Computed values

When Ca₂MgSi₂O₇ (space group C2/c) is calculated with r²SCAN, the formation energy per atom is -3.2 eV per atom. In experiments on Ca2MgSi2O7 (P-421m), the formation enthalpy is -3876.9 kJ/mol (298 K).

We ran r²SCAN on RbCuCoF₆ (space group C2/c) and found that its formation energy per atom is -2.3 eV per atom.

When BeSiO3 (space group Cc) is calculated with r²SCAN, the total magnetic moment per atom is 0.0 μB per atom.

When KTaMoO6 (space group R3) is calculated with r²SCAN, the volume per atom is 17 Å³/atom.

We ran HSE on KLiB₂O₄ (space group Pmn2₁) and found that its formation energy per atom is -2.4 eV per atom.

When LuMg₂TaN₄ (space group P4₁22) is calculated with r²SCAN, the total magnetic moment per atom is 0.0 μB per atom.

We ran G0W0@r2SCAN on NaAlH4 (space group Cmcm) and found that its theoretical G0W0+SOC direct band gap is 6.01 eV and its theoretical energy difference between the lowest direct and fundamental quasiparticle gaps (G₀W₀ including spin–orbit coupling) is 1.08 eV.

When Gd₂FeC₂Br (space group Amm2) is calculated with GGA-PBE, the theoretical energy gap is 0.0 eV.

We ran r²SCAN on Sr2CuO2I (space group R-3m) and found that its ρ is 4.60 g/cc, its formation energy with respect to competing phases is 14 meV atom⁻¹ and its cohesive energy is 4.55 eV per atom.

We ran r²SCAN on Li₂InAlS₄ (space group Pc) and found that its total magnetic moment per atom is 0.0 μB per atom.

We ran r2SCAN+rVV10 on Y₇Ir₅Te₈ (space group Amm2) and found that its shear modulus of elasticity is 38 GPa and its Young's modulus is 96 GPa.

We ran GGA-PBEsol on RbNaBa₂Cl₆ (space group Fm-3m) and found that its ρ is 3.23 g/cc.

When BaSn₂S₄ (space group C2) is calculated with r²SCAN, the total magnetic moment per atom is 0.0 μB per atom.

We ran HSE on ThNF (space group P63mc) and found that its volume per atom is 16 Å³/atom.

We ran r²SCAN on Li₇Ce₂Co₂ (space group Cmmm) and found that its total magnetic moment per atom is 0.0 μB per atom.

We ran r2SCANh on LaLu₃O₆ (space group R-3) and found that its theoretical minimum direct energy gap is 5.53 eV, its ρ is 8.76 g/cc and its formation energy with respect to competing phases is 66 meV atom⁻¹.

We ran optB86b-vdW on IrSeI (space group P2₁/c) (ISPIN = 1) and found that its formation energy per atom is 0.0 eV per atom.

When 1T-Lu₂CCl₂ is calculated with r2SCAN+rVV10, the ρ is 7.16 g/cc, the formation energy with respect to competing phases is -50 meV atom⁻¹ and the cohesive energy is 5.78 eV per atom.

When YTh₂H₆ (space group I4/mmm) is calculated with r2SCAN+rVV10, the formation energy per atom is -0.7 eV per atom.

When Sc₂HfFe₆ (space group I4₁/amd) is calculated with r²SCAN, the ρ is 7.68 g/cc, the formation energy with respect to competing phases is -3 meV atom⁻¹, the cohesive energy is 4.92 eV per atom and the total DOS at the Fermi energy is 0.21 per eV per atom.

We ran r2SCAN+U on Fe₂GeO₅ (space group I4₁/amd) and found that its maximum atomic magnetic moment μ_max is 4.02 μ_B, its saturation magnetisation μ_0M_s is 0.00 T and its energetic preference for ferromagnetism over the lowest-lying alternative ordering is -59.9 meV per magnetic atom.

We ran r²SCAN on EuPtAs (space group I41md) and found that its volume per atom is 22 Å³/atom.

We ran r2SCAN+rVV10 on BiAs₃Te₆ (space group Cm) and found that its ρ is 6.43 g/cc, its formation energy with respect to competing phases is 24 meV atom⁻¹ and its cohesive energy is 2.72 eV per atom.

When Mg₈Ti₃SiO₁₆ (space group P-4m2) is calculated with r²SCAN, the formation energy per atom is -3.1 eV per atom.

When Sn₂ClF₇ (space group P4mm) is calculated with r2SCAN+rVV10, the frequency of the lowest Γ-point optical mode is 50 cm-1 and the maximum phonon frequency ω_max at Γ (with NAC) is 734 cm-1.

When NaRe2O6 (space group Fm-3m) is calculated with r²SCAN, the ρ is 7.48 g/cc, the cohesive energy is 5.53 eV per atom and the total DOS at the Fermi energy is 0.25 per eV per atom.

We ran r²SCAN on Sr3CaFe4O12 (space group P4/mmm) and found that its total magnetic moment per atom is 0.8 μB per atom.

We ran r2SCAN+U on Sr₃FeO₅ (space group P-1) and found that its total magnetic moment per atom is 0.0 μB per atom.

When ullmannite-type PdSbTe (substrate: InSb(001)) is calculated with r²SCAN, the in-plane strain for the best simple epitaxial match to (001)-oriented InSb is 0.8 % and the minimal coincident interface area (MCIA) with InSb(001) at 2% tolerance is 43 Å².

We ran r2SCAN+rVV10 on BaSb2N4 (space group P21) and found that its ρ is 5.64 g/cc, its formation energy with respect to competing phases is 379 meV atom⁻¹ and its cohesive energy is 3.89 eV per atom.

We ran r²SCAN on CaZn(CO3)2 (space group R-3) and found that its bulk modulus is 106 GPa.

When Na₄NiO₄ (space group P4₂/nmc) is calculated with r²SCAN, the maximum atomic magnetic moment μ_max is 2.00 μ_B and the saturation magnetisation μ_0M_s is 0.33 T.